Simulation summary

[DFT-HSE06] AlPt₆Mg₅ in Immm, Pt-site Ni (13-fold site), 1 in 12 (remark: doubtful: it includes the strain energy of another functional's geometry): energy of substitution = 1.45 eV
[r2SCAN+rVV10] Sr2CaSnTe4 in P2/m, Bi substituting for Sn, 1 in 4: energy of substitution = 1.41 eV